| crystal | space group | system | theory | DOS near E<sub>F</sub> (about ±0.2 eV) [states/eV per atom] | energy difference ΔE with respect to the unstrained lattice [meV/atom] | uniaxial stress (+ tensile, − compressive) [GPa] |
|---|---|---|---|---|---|---|
| Ti4AgAl5 | P4/mmm | +2.4% uniaxial strain along [001], other dimensions held | DFT-r2SCAN | 0.661 | 4.405 | 3.877 |